DFT results

formula  space group  functional  hyperbolic window width [eV]  avg. Im ε_inter for λ from 800 to 2500 nm
SrMgZn11  C2/m  r2SCAN  0.00  65
Pd₄Pt₄Al  I4/mmm, #139  r2SCAN  0.00  48
Ca₂Ni₄ZnSn₃  P4̄m2, #115  r2SCAN  0.00  30
YNi₂Si  Pnma, #62  r2SCAN  0.00  35
AgIn  P21/m  r2SCAN  0.00  53
Th₂AlSi₂  Immm, #71  r2SCAN  0.00  36
Sc₂Ni₃B₆  Cmmm, #65  r2SCAN  0.00  37
MgGaN  P4/nmm  r2SCAN  2.27  3.2
Ca₃RhSn  Fmmm, #69  r2SCAN  0.00  22
Ag₃Sn  I4/mmm, #139  r2SCAN  0.00  30
LaRuAl4Si2  P4/mmm  r2SCAN  0.00  38
Hf3Ni2Rh  Cmmm  r2SCAN  0.00  40
Ca₅AgGa₂  I4/mcm, #140  r2SCAN  0.00  34
Y₆GeSb₂Se₃  C2/m, #12  r2SCAN+rVV10  0.00  3.0
Co3ZnAl2  P4/mmm  r2SCAN  0.00  25
CaY₂Ag₃In₃  Amm2, #38  r2SCAN  0.00  36
SrHfPt₂  P4/mmm, #123  r2SCAN  0.13  30
CsRb2Ag2Cl7  I4/mmm  r2SCAN+rVV10  0.34  6.4
La₂Au₂Sb  P4/mbm, #127  r2SCAN+rVV10  0.00  33
La₃Ni₇Zn₂  R3̄m, #166  r2SCAN  0.00  47
SrMg₂ZnIn₄  R3̄m, #166  r2SCAN  0.00  77
Pd₈GeSb₂  C2/m, #12  r2SCAN  0.00  34
TiSbSe₄  C2/m, #12  r2SCAN+rVV10  0.20  9.8
Ba₂MgPd₄Sn₃  P4̄m2, #115  r2SCAN  0.00  32
SrTi₂Nb₂O₆  P4/mmm, #123  r2SCAN+U  0.33  9.7
La₉Al₃O₂  P3̄m1, #164  r2SCAN  0.00  30
CaZnIn₅  P4/mmm, #123  r2SCAN  0.00  48
MgIn₄Ga  C2/m, #12  r2SCAN  0.00  88
Y₂PdGa₂  C2/m, #12  r2SCAN  0.00  38
NiAs-type MnSb  P63/mmc  r2SCAN  0.00  36
Ca₂Rh₂Ga₃  C2/m, #12  r2SCAN  0.00  35
SrNiRhGa₂  I4̄m2, #119  r2SCAN  0.00  32